Simulation summary

NbIr (space group Pmma) by DFT (PBE) (remark: doubtful) => mean Fermi velocity 4.152 10⁵ m/s
PtAu (space group P-6m2), +1.5% biaxial strain in the (0001) plane by revPBE => mean Fermi velocity 6.500 10⁵ m/s, mean in-plane stress, positive in tension 4.254 GPa
MnCoPdNi (space group Pmmm) by DFT (PBE) => mean Fermi velocity 2.765 10⁵ m/s, spin polarisation near the Fermi level -37.54 %, largest spin moment on one atom 3.405 μB
W (space group P63/mmc) by AM05 (remark: doubtful) => mean Fermi velocity 5.304 10⁵ m/s
Co2Ir (space group I4/mmm) by DFT (PBE) (remark: not the ground state) => mean Fermi velocity 3.010 10⁵ m/s, spin polarisation near the Fermi level -11.75 %, largest spin moment on one atom 1.537 μB, Drude plasma energy (mean over directions) 6.348 eV, Drude plasma energy (in the basal plane) 6.596 eV, Drude plasma energy (along c) 5.821 eV
Heusler FeCo2In by r2SCAN meta-GGA => mean Fermi velocity 4.240 10⁵ m/s, largest spin moment on one atom 3.001 μB
NiCu (space group Pm-3m) by rSCAN => mean Fermi velocity 2.215 10⁵ m/s, largest spin moment on one atom 0.264 μB
WMoN2 (space group P3m1) by r2SCAN meta-GGA (remark: doubtful) => mean Fermi velocity 3.654 10⁵ m/s
Sn (space group Fm-3m) by PBEsol+SOC (remark: doubtful) => mean Fermi velocity 14.56 10⁵ m/s
HfN (space group P63/mmc), +2.4% [0001] uniaxial strain by DFT (PBE) (remark: doubtful) => mean Fermi velocity 5.060 10⁵ m/s
ZrN (space group P63/mmc), -0.5% uniaxial strain along [0001] by r2SCAN meta-GGA (remark: doubtful) => mean Fermi velocity 4.665 10⁵ m/s
L12-ordered Au3Cu, +1% [001] uniaxial strain by DFT-LDA => mean Fermi velocity 8.215 10⁵ m/s, energy relative to the unstrained cell 0.322 meV/atom, uniaxial stress, positive in tension 0.715 GPa